TASK run on Al2O3/Si(001) interface with As substituting the Si of a dangling bond backed by two Si and one O, distance from interface 2 0.6 Å, within Si, underside (001) face adjoining Al2O3 (remark: one site in one model; one charge is only metastable; the same calculation in HSE06 missed its lab check) finished: transition level above valence band of Si (0/-1) = -0.71 eV
r2SCAN ΔSCF on r2SCAN+rVV10 geometries run on H/Ge(100)-(2×1) (1 ML, one H per dimer atom), surface Ge atom (bonded to H and 2 Ge, and to F of the adsorbate; 0.1 Å above the adsorbate-free surface's top heavy atom; one of 2 alike) beside reacted XeF2 (split into Xe (with no bond to the surface) and 2 × F (on Ge)), adsorbate coverage of 0.78 per nm² (remark: its lab check passed, but had no case like this; a 3p hole stands in for the 3d one; other products may be lower) finished: core-level Ge 3d5/2 binding energy (from the vacuum level of the adsorbate-free surface, calibrated to one measured line) = 34.53 eV, core-level Ge 3d5/2 binding-energy shift (relative to the substrate's own line) = 0.87 eV, initial-state part of the Ge 3d5/2 shift (relative to the substrate's own line) = 0.33 eV, final-state (screening) part of the Ge 3d5/2 shift (relative to the substrate's own line) = 0.54 eV
HSE run on missing O atom with 2 F atoms added, near the boundary of amorphous HfO2 on amorphous SiO2, depth in a-HfO2 = 2.0 Å, relative to interface 1 (remark: one site in one model) finished: net spin moment (charge state +1) = 1 μB, largest Hirshfeld spin of one atom, on O (charge state +1) = 0.53 μB
r²SCAN run on trigonal tungsten carbide (W2C) in P-31m, #162, niobium diffusing by the vacancy mechanism, on the W sublattice, in a pair with one W vacancy finished: Bader charge of Nb (at the transition state) = 1.36 e, magnetic moment of Nb (at the transition state) = 0 μB, relaxation volume (at the transition state) = 0.3 Å³, shortest Nb-C distance (at the transition state) = 2.12 Å
DLPNO-CCSD(T)/CBS//B3LYP-D4 plus ωB97M-V/SMD solvation with no outer waters and a literature proton hydration energy run on aqueous-phase deprotonation [Hg(C3H4N2)(H2O)5]²⁺ → [Hg(C3H4N2)(OH)(H2O)]⁺ + H⁺ + 3 H2O, ligand, in any protonation state: pyrazole (remark: the same calculation in ωB97M-V/SMD missed its lab check; the method's mean absolute error on like measurements is 4.4 log units) finished: pKa at 25 °C = -7.5
r²SCAN run on ordered Hf0.5Zr0.5O2 in Pc, #7, Si_Hf-La_Zr pair, ordered alloy, lowest-energy configuration for each charge state (remark: not checked against measurements) finished: lowest principal value of the elastic dipole (positive if it expands the crystal) (charge -1, Fermi level at the valence band top) = 16.7 eV, middle principal value of the elastic dipole (positive if it expands the crystal) (charge -1, Fermi level at the valence band top) = 21.0 eV, highest principal value of the elastic dipole (positive if it expands the crystal) (charge -1, Fermi level at the valence band top) = 26.2 eV
r2SCAN with HSE06 band edges + a polaron self-interaction correction run on rhombohedral TiBaO3, Sc_Ti center, dopant-favourable growth limit, (Δμ_Sc, Δμ_Ti) = (-8.01, -8.56) eV with respect to the elements (remark: not checked against measurements) finished: formation energy with Fermi level at valence band top (charge 0) = 1.24 eV
PBE0-D3(BJ)//ωB97X-D3(BJ) run on the product complex of the gas-phase ligand exchange Rh(EtCp)(cod) + AlH3 → RhH(cod) + AlH2(EtCp), singlet; cod: 1,5-cyclooctadiene (remark: not checked against measurements) finished: enthalpy at 298 K relative to the separated reactants = -100.6 kJ/mol